Calculated properties

CrTiCN (Cm) (+1.5% biaxial strain in the (001) plane) was studied in PBEsol, where its distance from N to its farthest first-shell neighbor equals 2.114 Å and its lattice strain perpendicular to the (001) planes equals -0.859 %.
Within revPBE, ScAu2 (I4/mmm) is found to have a near-Fermi-level density of states (DOS, window half-width ≈ 0.2 eV) of 0.367 states/eV per atom and an average band velocity magnitude at E$_{F}$ of 5.693 10⁵ m/s.